First-principles data

Formula	Space group	Theory	Remark	Result
KO6ScTi2	Pmm2	MACE-MPA-0 (machine-learned potential)	without LO-TO splitting	highest zone-center phonon 765 cm⁻¹
Co6Cu	P-3m1	PET-OMat-S (machine-learned potential)	-	lowest optical phonon at the zone centre (negative if imaginary) 31.57 cm⁻¹